Simulation summary

Gd2CoAl4Si2 [I4/mmm] was studied in PET-OMat-S (machine-learned potential) (remark: without LO-TO splitting), where its top zone-centre optical mode equals 383 cm-1.
Ti2PtNiSi2 [R3m, No. 160] (+1.2% uniaxial strain along [11-20]) was studied in LAK, where its strain energy equals 1.663 meV per atom and its uniaxial stress (+ tensile, − compressive) equals 2.636 GPa.
Within PBEsol, Mn4FeRu3Ni4Ga4 [P-43m, No. 215] (-0.75% uniaxial strain along [111]) is found to have a DOS within ~0.4 eV of EF of 0.693 states/eV per atom, a spin polarization near EF of 48.96 %, a max. atomic spin moment ms of 2.997 μB, a strain energy of 0.714 meV per atom and a uniaxial stress (+ tensile, − compressive) of -2.513 GPa.
MgTiRh4Zn2 [P4/mmm, No. 123] (P4/mmm order with 33% unlike pairs) was studied in r²SCAN, where its lattice constant a equals 4.301 Å, its unit-cell edge length c equals 5.989 Å, its crystallographic density Dx equals 9.213 g cm⁻³ and its mean NN distance equals 2.612 Å.
Within HSE06, Sc2FeCo3 [R-3m, No. 166] is found to have a net magnetic moment μ of 0.89 Bohr magnetons per atom.
VAu3 [Pm-3m, No. 221] was studied in HSE06, where its DOS within ~0.2 eV of EF equals 0.382 states/eV per atom, its spin polarization near EF equals 4.50 % and its max. atomic spin moment ms equals 2.756 μB.
SbGaF6 [R-3, No. 148] was studied in MS2, where its calculated E_gap equals 3.93 eV.
Within mBJ, Sn2LaTaO6 [R-3, No. 148] is found to have a harmonic mean of the directional hole effective masses of 0.814 mₑ.
Within PBEsol, CdMnTe2 [Cm, No. 8] (-1% biaxial strain in the (001) plane) is found to have a mean atomic volume of 31.4 Å^3/atom.
Within HSE03, Mo3GaC2 [P63/mmc, No. 194] is found to have a calculated E_gap of 0.00 eV.
Within PBEsol, Ti2FeIr2CuGa2 [P-4m2] (-1% biaxial strain in the (001) plane) is found to have a mean atomic volume of 13.5 Å^3/atom.
Within N12, CdSn3S3Te [R3m, No. 160] is found to have a harmonic mean of the directional hole effective masses of 1.034 mₑ.
Within AM05, zinc hexafluorotitanate (ZnTiF6) [Fm-3m, No. 225] is found to have a mean atomic volume of 14.8 Å^3/atom.
cubic tantalum carbide was studied in r²SCAN, where its incompressibility equals 340 GPa. Measurements on it find a bulk modulus of 283 GPa (rock salt, single crystal, from measured single-crystal elastic constants).
BaSc2Te4O12 [P-1, No. 2] (-3.6% uniaxial strain along [100]) was studied in LAK, where its optical absorption threshold at 10 per micron equals 4.432 eV, its reflectance R at λ = 589 nm equals 11.10 %, its real part of the complex refractive index at 589 nm equals 1.999, its 589 nm extinction coefficient equals 0.000, its real part of the complex refractive index at 193 nm equals 2.340 and its 193 nm extinction coefficient equals 1.122.
Within optPBE-vdW, MnFe14Al [Cmmm, No. 65] (+1.5% uniaxial strain along [001]) is found to have a DOS within ~0.4 eV of EF of 1.064 states/eV per atom, a spin polarization near EF of 24.11 % and a max. atomic spin moment ms of 2.173 μB.